r²SCAN+rVV10 gives La6Mg2ON [Fm-3m, #225] a shear modulus of 36.3 GPa, a Young's modulus of 90.5 GPa, a Poisson ratio of 0.25, a density of 5.61 g/cm³, a hydrostatic bulk modulus of 59.6 GPa and a universal anisotropy index of 0.01.
DFT (r2SCAN) predicts that Ti9ZnGa2 [P4/mmm, #123] has a formation energy of -0.27 eV/atom.
hybrid DFT (HSE06) gives ordered PbZr0.5Ti0.5O3 [R3m, #160] a computed least direct gap of 3.93 eV, a computed band gap with spin-orbit coupling of 3.68 eV and a computed least direct gap with spin-orbit coupling of 3.68 eV.
DFT (r2SCAN) predicts that Sc4IrCl4 [C2/c, #15] has a volume of 22.0 Å³/atom.